First-principles data

harmonic transition-state theory on r2SCAN+rVV10//rev-vdW-DF2 predicts that the reaction HCOOH* → HCO* + OH* on Ir(111) precovered with 2.9 PF3 per nm² (1.03 nm² cell) (remark: the same calculation in rev-vdW-DF2 missed its lab check on clean surfaces' barriers) has a log₁₀ of the forward rate constant k_f (s⁻¹) at 200 °C of 8.3, a log₁₀ of the forward rate constant k_f (s⁻¹) at 300 °C of 8.9, a log₁₀ of the forward rate constant k_f (s⁻¹) at 400 °C of 9.3 and a log10 of the reverse rate coefficient in s⁻¹ per surface site at 300 °C, for unit coverages of the reacting species of 9.3.

LAK on r2SCAN geometries predicts that a Ga atom (bonded to 4 O; 3.14 Å from the defect) at an O vacancy with one H 4.1 Å away (charge +1; as H on metal; the missing O was bonded to 3 Ga; the metals nearest to the vacant site are Ga at 2.2 Å, Ga at 2.6 Å, Ga at 2.9 Å, Ga at 3.1 Å and Ga at 3.1 Å) in a-InGaO (In:Ga = 1:5) (remark: such values missed their lab check; a learned potential made the glass) has a nuclear quadrupole coupling constant C_Q of ⁷¹Ga of 19.0 MHz.